First-principles data

Formula & Space group & Theory & Result \\
\hline
Li2CoSi3 & P-6m2, #187 & r²SCAN & average volume per atom 13.6 Å3/atom \\
CoMnSe2 & Pmc2_1, #26 & r2SCAN+rVV10 & average volume per atom 22.8 Å3/atom \\
BaRhAsF & P4/nmm, #129 & GGA-PBE & density ρ 6.60 g/cm^3; energy above the convex hull of competing phases 8 meV/atom; E_coh 4.90 eV atom⁻¹; density of states at the Fermi level 0.74 per eV per atom \\
RbYO2 & R-3m, #166 & HSE & average volume per atom 17.1 Å3/atom \\
ScTaO4 & F-43m & HSE & computed bandgap energy 6.30 eV \\
ScCrB4 & Cmmm, #65 & GGA-PBE & largest atomic magnetic moment 0.80 μ_B; magnetization 0.00 T; abs((N_↑ − N_↓)/(N_↑ + N_↓)) at E_F 0.0 %; energy by which FM order is favored over the best competing order -36 meV per magnetic atom \\
Th2SbON & I-4m2, #119 & HSE & computed bandgap energy 0.99 eV \\
MgTaRu2 & Fm-3m, #225 & GGA-PBE & net magnetic moment μ 0.00 μB per atom \\